First-principles data

At the r2SCAN+rVV10 level, RaBaTiTcO6 (space group Cm) shows a net magnetic moment μ of 0.00 Bohr magnetons per atom.

At the r2SCAN+rVV10 level, LiCuNb2S4 (space group Pmma) shows a net magnetic moment μ of 0.00 Bohr magnetons per atom.

According to r2SCAN+rVV10, VBr3 (space group P-31m) has a net magnetic moment μ of 0.00 Bohr magnetons per atom.

According to DFT-HSE06, KEuO2 (space group R-3m) has a net magnetic moment μ of 1.50 Bohr magnetons per atom.

At the r2SCAN+U level, KMn4NCl6 (space group Pm) shows a net magnetic moment μ of 0.00 Bohr magnetons per atom.

At the r2SCAN+rVV10 level, TlAuTe (space group Cmcm) shows a net magnetic moment μ of 0.00 Bohr magnetons per atom.

At the DFT-r2SCAN level, Ba2ReTcO6 (space group Fm-3m) shows a net magnetic moment μ of 0.00 Bohr magnetons per atom.

At the DFT-PBE level, CsCuCl3 (space group Pbcn) shows a net magnetic moment μ of 0.00 Bohr magnetons per atom.

According to DFT-r2SCAN, Hf3Cu2P4 (space group P-3m1) has a net magnetic moment μ of 0.00 Bohr magnetons per atom.

According to DFT-r2SCAN, MnRuPd6 (space group Fm-3m) has a net magnetic moment μ of 1.10 Bohr magnetons per atom.

According to DFT-r2SCAN, CsLuZn3Se5 (space group R3m) has a net magnetic moment μ of 0.00 Bohr magnetons per atom.

At the r2SCAN+rVV10 level, Na2PdCl6 (space group R-3) shows a net magnetic moment μ of 0.00 Bohr magnetons per atom.

At the DFT-PBE level, Zr2Bi (space group I4/mmm) shows a net magnetic moment μ of 0.00 Bohr magnetons per atom.

At the r2SCAN+rVV10 level, NbSi2CN3 (space group P3m1) shows a net magnetic moment μ of 0.00 Bohr magnetons per atom.

According to DFT-r2SCAN, Ba2IrCd (space group P6_3/mmc) has a net magnetic moment μ of 0.00 Bohr magnetons per atom.

According to DFT-PBE, BaPt2Be2 (space group I4/mmm) has a net magnetic moment μ of 0.00 Bohr magnetons per atom.

At the r2SCAN+U level, VF4 (space group I4_1md) shows a net magnetic moment μ of 0.20 Bohr magnetons per atom.

At the r2SCAN+U+rVV10 level, NbV2Cl6 (space group P-31c) shows a net magnetic moment μ of 0.00 Bohr magnetons per atom.

At the DFT-PBEsol level, NiV5Se8 (space group P2_1/m) shows a net magnetic moment μ of 0.00 Bohr magnetons per atom.

At the rev-vdW-DF2 level, Au4P2S6 (space group P-1) shows a net magnetic moment μ of 0.00 Bohr magnetons per atom.

According to DFT-r2SCAN, CsKAlF5 (space group Pmmm) has a net magnetic moment μ of 0.00 Bohr magnetons per atom.

According to DFT-PBE, MnNi8Sb (space group I4_1/a) has a net magnetic moment μ of 0.00 Bohr magnetons per atom.

At the DFT-r2SCAN level, orthorhombic LiO2 shows a net magnetic moment μ of 0.00 Bohr magnetons per atom.

According to r2SCAN+U, FeRhO3 (space group P6_3/mmc) has a net magnetic moment μ of 0.00 Bohr magnetons per atom.

According to DFT-r2SCAN, Ba2NiRuO6 (space group Fm-3m) has a net magnetic moment μ of 0.40 Bohr magnetons per atom.

At the DFT-r2SCAN level, AuIn2 (space group P6_3/mmc) shows a net magnetic moment μ of 0.00 Bohr magnetons per atom.

According to DFT-r2SCAN, Li3Ge (space group Fm-3m) has a net magnetic moment μ of 0.00 Bohr magnetons per atom.

At the DFT-r2SCAN level, Cs2BiInBr6 (space group I4/m) shows a net magnetic moment μ of 0.00 Bohr magnetons per atom.

At the DFT-PBE level, Na2LiCuS2 (space group Ibam) shows a net magnetic moment μ of 0.00 Bohr magnetons per atom.

According to HSEsol, rock-salt SrPo has a net magnetic moment μ of 0.00 Bohr magnetons per atom.

According to r2SCAN+U, Sr8Ni8O23 (space group P63/mmc) has a net magnetic moment μ of 0.00 Bohr magnetons per atom.

According to r2SCAN+rVV10, LiAlTe2 (space group Cc) has a net magnetic moment μ of 0.00 Bohr magnetons per atom.